compound & symmetry & case & functional & remark & result \\
\hline
Zn3V2O8 & Cmce & Ti substituting for Zn (site 2 of 2), 1 in 6 & PBEsol+DMFT & - & maximum long-time d-shell magnetic moment in the paramagnetic phase 0.951 Bohr magnetons; maximum short-time (τ = 0) d-shell moment 1.601 Bohr magnetons \\
Hf2VS4Te2 & C2/m & sheet, 1 layer & PBEsol+DMFT & - & maximum long-time d-shell magnetic moment in the paramagnetic phase 1.840 Bohr magnetons; maximum short-time (τ = 0) d-shell moment 2.323 Bohr magnetons; quasiparticle mass enhancement 1/Z 3.109 \\
Ti5Si3O & P63/mcm & - & PBEsol+DMFT & - & maximum long-time d-shell magnetic moment in the paramagnetic phase 0.129 Bohr magnetons; maximum short-time (τ = 0) d-shell moment 1.643 Bohr magnetons \\
hexagonal Cu5Co3Ru2 & P-6m2, no. 187 & - & PBEsol+DMFT & - & maximum long-time d-shell magnetic moment in the paramagnetic phase 0.519 Bohr magnetons; maximum short-time (τ = 0) d-shell moment 1.562 Bohr magnetons \\
triclinic CuRb4Si2O7 & P-1, no. 2 & S on the O site (SO) (site 3 of 4), on 1 of 14 sublattice sites & PBEsol+DMFT & - & maximum long-time d-shell magnetic moment in the paramagnetic phase 0.821 Bohr magnetons; maximum short-time (τ = 0) d-shell moment 0.924 Bohr magnetons \\
hexagonal Ti5Ge3O & P6_3/mcm, no. 193 & neutral O vacancy (VO), 36-atom simulation cell & PBEsol+DMFT & - & maximum long-time d-shell magnetic moment in the paramagnetic phase 0.173 Bohr magnetons; maximum short-time (τ = 0) d-shell moment 1.649 Bohr magnetons \\
tetragonal ordered Na0.5Li0.5FeP & P4mm, no. 99 & Se on the P site (SeP) (site 2 of 2), on 1 of 8 sublattice sites & PBEsol+DMFT & - & maximum long-time d-shell magnetic moment in the paramagnetic phase 0.260 Bohr magnetons; maximum short-time (τ = 0) d-shell moment 1.734 Bohr magnetons \\
cubic Zn4Au8Fe3Mn & Pm-3m, no. 221 & - & PBEsol+DMFT & - & maximum long-time d-shell magnetic moment in the paramagnetic phase 3.659 Bohr magnetons; maximum short-time (τ = 0) d-shell moment 3.759 Bohr magnetons \\
LaMnTiGe2 & I-4m2 & (100) surface, 8.1 Å film & PBEsol+DMFT & - & maximum long-time d-shell magnetic moment in the paramagnetic phase 3.187 Bohr magnetons; maximum short-time (τ = 0) d-shell moment 3.413 Bohr magnetons \\
monoclinic GaAlTi3 & Cm, no. 8 & - & PBEsol+DMFT & - & maximum long-time d-shell magnetic moment in the paramagnetic phase 0.301 Bohr magnetons; maximum short-time (τ = 0) d-shell moment 1.678 Bohr magnetons; quasiparticle mass enhancement 1/Z 1.273 \\
Fe4CoGa & P4/mmm & - & PBEsol+DMFT & - & maximum long-time d-shell magnetic moment in the paramagnetic phase 2.335 Bohr magnetons; maximum short-time (τ = 0) d-shell moment 2.641 Bohr magnetons \\
MnOF2 & P21/c & (010) surface, 12.3 Å film & PBEsol+DMFT & - & maximum long-time d-shell magnetic moment in the paramagnetic phase 4.714 Bohr magnetons; maximum short-time (τ = 0) d-shell moment 4.749 Bohr magnetons \\
CoPdSi & P4/nmm & Ge substituting for Si, 1 in 8 & PBEsol+DMFT & - & maximum long-time d-shell magnetic moment in the paramagnetic phase 0.246 Bohr magnetons; maximum short-time (τ = 0) d-shell moment 1.362 Bohr magnetons \\
Fe4CoSb4 & I4/m & - & PBEsol+DMFT & - & maximum long-time d-shell magnetic moment in the paramagnetic phase 1.110 Bohr magnetons; maximum short-time (τ = 0) d-shell moment 2.027 Bohr magnetons; quasiparticle mass enhancement 1/Z 2.342 \\
tetragonal strontium titanate & I4/mcm, no. 140 & Pd on the Ti site (PdTi), on 1 of 8 sublattice sites & PBEsol+DMFT & - & maximum long-time d-shell magnetic moment in the paramagnetic phase 0.000 Bohr magnetons; maximum short-time (τ = 0) d-shell moment 1.103 Bohr magnetons \\
C40 chromium disilicide & P6_222, no. 180 & Pt on the Si site (PtSi), on 1 of 18 sublattice sites & PBEsol+DMFT & - & maximum long-time d-shell magnetic moment in the paramagnetic phase 0.358 Bohr magnetons; maximum short-time (τ = 0) d-shell moment 1.929 Bohr magnetons \\
3R-AgNiO2 & R-3m & - & PBEsol+DMFT & - & maximum long-time d-shell magnetic moment in the paramagnetic phase 1.134 Bohr magnetons; maximum short-time (τ = 0) d-shell moment 1.559 Bohr magnetons; quasiparticle mass enhancement 1/Z 3.534 \\
rhombohedral Zn3Au3Ti (0001) & R-3, no. 148 & 12.0 Å slab & PBEsol+DMFT & - & maximum long-time d-shell magnetic moment in the paramagnetic phase 0.807 Bohr magnetons; maximum short-time (τ = 0) d-shell moment 1.842 Bohr magnetons; quasiparticle mass enhancement 1/Z 1.471 \\
Ti3Co5Al2 & P4/mmm & (110) surface, 4.1 Å film & PBEsol+DMFT & - & maximum long-time d-shell magnetic moment in the paramagnetic phase 0.219 Bohr magnetons; maximum short-time (τ = 0) d-shell moment 1.624 Bohr magnetons; quasiparticle mass enhancement 1/Z 1.315 \\
Nb7S12 & C2/m & sheet, 2 layers & PBEsol+DMFT & - & maximum long-time d-shell magnetic moment in the paramagnetic phase 0.810 Bohr magnetons; maximum short-time (τ = 0) d-shell moment 1.793 Bohr magnetons; quasiparticle mass enhancement 1/Z 1.532 \\
tetragonal IrCrTi2 & P4/mmm, no. 123 & - & PBEsol+DMFT & - & maximum long-time d-shell magnetic moment in the paramagnetic phase 0.564 Bohr magnetons; maximum short-time (τ = 0) d-shell moment 2.059 Bohr magnetons \\
Fe4Pt2Pd3 & C2/m & - & PBEsol+DMFT & - & maximum long-time d-shell magnetic moment in the paramagnetic phase 2.802 Bohr magnetons; maximum short-time (τ = 0) d-shell moment 2.952 Bohr magnetons \\
tetragonal MnAuCs2Br6 & I4/mmm, no. 139 & - & PBEsol+DMFT & - & maximum long-time d-shell magnetic moment in the paramagnetic phase 4.332 Bohr magnetons; maximum short-time (τ = 0) d-shell moment 4.410 Bohr magnetons \\
hexagonal PdVS2 (11-20) & P-6m2, no. 187 & 4.6 Å slab & PBEsol+DMFT & - & maximum long-time d-shell magnetic moment in the paramagnetic phase 0.599 Bohr magnetons; maximum short-time (τ = 0) d-shell moment 1.879 Bohr magnetons; quasiparticle mass enhancement 1/Z 1.399 \\
tetragonal Co4Fe5 (1 1 0) & I4/mmm, no. 139 & 5.9 Å slab & PBEsol+DMFT & - & maximum long-time d-shell magnetic moment in the paramagnetic phase 2.498 Bohr magnetons; maximum short-time (τ = 0) d-shell moment 2.736 Bohr magnetons \\
In2CuMnS4 & I-42m & Zn substituting for In, 1 in 8 & PBEsol+DMFT & - & maximum long-time d-shell magnetic moment in the paramagnetic phase 4.372 Bohr magnetons; maximum short-time (τ = 0) d-shell moment 4.424 Bohr magnetons \\
monoclinic PtV3N & C2/m, no. 12 & - & PBEsol+DMFT & - & maximum long-time d-shell magnetic moment in the paramagnetic phase 0.335 Bohr magnetons; maximum short-time (τ = 0) d-shell moment 1.931 Bohr magnetons; quasiparticle mass enhancement 1/Z 1.325 \\
tetragonal V2ZrN & P4/nmm, no. 129 & - & PBEsol+DMFT & - & maximum long-time d-shell magnetic moment in the paramagnetic phase 0.427 Bohr magnetons; maximum short-time (τ = 0) d-shell moment 1.933 Bohr magnetons; quasiparticle mass enhancement 1/Z 1.356 \\
tetragonal NiPt4 & I4/m, no. 87 & - & PBEsol+DMFT & - & maximum long-time d-shell magnetic moment in the paramagnetic phase 0.430 Bohr magnetons; maximum short-time (τ = 0) d-shell moment 1.055 Bohr magnetons; quasiparticle mass enhancement 1/Z 1.341 \\
monoclinic Ni2CoNaO6 & C2/m, no. 12 & N on the O site (NO) (site 1 of 2), on 1 of 30 sublattice sites & PBEsol+DMFT & - & maximum long-time d-shell magnetic moment in the paramagnetic phase 0.679 Bohr magnetons; maximum short-time (τ = 0) d-shell moment 1.515 Bohr magnetons \\
ZrCr2S4 & - & (001) surface slab, approximately 11 Å thick, indexed in the unit cell of the ordered structure & PBEsol+DMFT & - & maximum long-time d-shell magnetic moment in the paramagnetic phase 3.542 Bohr magnetons; maximum short-time (τ = 0) d-shell moment 3.727 Bohr magnetons \\
orthorhombic HfFe2PbO6 & Amm2, no. 38 & neutral O vacancy (VO) (next to 2 Fe and 1 Hf), 30-atom simulation cell & PBEsol+DMFT & not the ground state & maximum long-time d-shell magnetic moment in the paramagnetic phase 4.697 Bohr magnetons; maximum short-time (τ = 0) d-shell moment 4.726 Bohr magnetons \\